{"formula": "coherent periodic TiO2/SnO2 multilayer in the anatase structure with (100)-oriented layers", "case": "1 and 1 cation planes in turn, stress-free, space group Pmma, the ideal anatase cell's axes", "xc": "DFT-LDA", "remark": "the same calculation in r2SCAN+rVV10 missed its lab check", "frequency of the a-polarised soft phonon [cm⁻¹]": 127, "polar soft-mode frequency ωSM along b [cm⁻¹]": 41, "soft phonon frequency for polarization along c [cm⁻¹]": 406, "soft-mode fraction of the ionic dielectric constant along a": 0.58, "fractional soft-mode contribution to ε_ion along b": 0.41, "soft-mode share of the c-axis lattice permittivity": 0.85}
{"formula": "Cu_5 cluster on the clean distorted cubic TaN(100) surface", "case": "most stable of the structures adsorbed flat", "xc": "DFT (PBEsol)", "remark": "a soft, vacancy-free slab, unlike the real crystal; the flat form isn't level", "min. d(Cu–Cu), intracluster [Å]": 2.34, "minimum distance to surface N atoms [Å]": 1.94, "qB(cluster) [e]": -0.54, "net Hirshfeld spin moment of the cluster [Bohr magnetons]": 0.0, "adhesion energy relative to the free cluster frozen in its supported geometry (positive = bound) [eV]": 6.37}